Calculated properties

NiPt$_{3}$ [P4/mmm] was studied in DFT-r2SCAN, where its DOS within ~0.2 eV of E$_{F}$ equals 0.806 states/eV per atom, its mean magnitude of the group velocity on the Fermi surface equals 4.920 10⁵ m/s, its spin polarization near the Fermi level equals -27.39 % and its maximum spin magnetic moment on a single atom equals 1.060 Bohr magnetons.

TaSe$_{2}$ [Fmm2] (under biaxial strain of +2% in the (010) plane, other dimensions fixed) was studied in DFT (LDA), where its DOS within ~0.2 eV of E$_{F}$ equals 0.870 states/eV per atom and its mean magnitude of the group velocity on the Fermi surface equals 2.527 10⁵ m/s.

Within DFT-r2SCAN, In$_{2}$Pd$_{2}$AgNi [P3m1] (keeping the NiAgCu$_{2}$In$_{2}$ lattice) is found to have a DOS within ~0.2 eV of E$_{F}$ of 0.400 states/eV per atom.

RuZrSr$_{2}$O$_{6}$ [Fm-3m] was studied in mTASK, where its DOS within ~0.2 eV of E$_{F}$ equals 0.251 states/eV per atom, its spin polarization near the Fermi level equals -100 % and its maximum spin magnetic moment on a single atom equals 1.565 Bohr magnetons.